Simulation summary

| crystal | method | remark | energy change on exchange with a surface atom [eV] |
|---|---|---|---|
| individual Os atom on the (100) surface of W | r2SCAN+rVV10 | the slab's magnetism may be an artefact | 0.285 |